InP, substitutional Ge on the P site, charge -1, atom: P with 4 In at 2.54 to 2.58 Å, 4.2 Å from the defect by r2SCAN ΔSCF (remark: such values missed their lab check, which had only other elements; one k-point can split like atoms by about 0.3 eV) => core-level P 2p binding-energy shift (relative to the perfect crystal) -0.29 eV, initial-state part of the P 2p shift (relative to the perfect crystal) -0.28 eV, final-state (screening) part of the P 2p shift (relative to the perfect crystal) -0.01 eV
beta-Si3N4 (space group P63/m), missing Si atom adjacent to substitutional P on the Si site, charge -3, atom: P with 4 N at 1.50 to 1.72 Å, part of the defect by PBEsol ΔSCF on r2SCAN geometries (remark: such values missed their lab check, which had only other elements) => core-level P 2p binding-energy shift (relative to P on Si's site at charge +1) -2.81 eV